First-principles data

At the PBEsol on r2SCAN+rVV10 geometries level, an anatase-phase TiO2/HfO2 superlattice with (100) interfaces (3 and 1 cation planes in turn, stress-free, space group P21/m, the ideal anatase cell's axes) (remark: not checked against measurements) shows a mean Born effective charge of Ti along a of 6.35 e, a mean Born effective charge of Ti along b of 6.28 e, a mean Born effective charge of Ti along c of 5.49 e, a mean Born effective charge of Hf along a of 5.99 e, a mean Born effective charge of Hf along b of 5.35 e and a mean Born effective charge of Hf along c of 5.37 e.